- S (space group Pnnm), +3% biaxial strain in the (001) plane: GW (G0W0@r²SCAN) calculated energy band gap 3.85 eV [measured: unstrained S (native sulfur, Fddd): band gap = 2.6 eV (approximate)]
- CdHg3S2Te3Zn (space group Pm, monoclinic): r2SCAN meta-GGA calculated energy band gap 0.00 eV
- Mg2CoSn (space group P63/mmc): DFT-LDA calculated energy band gap 0.00 eV
- CsH4PtRb (space group I-4m2, tetragonal), uniaxial ε_[100] = +2%, ε⊥ = 0: r²SCAN0 calculated energy band gap 4.42 eV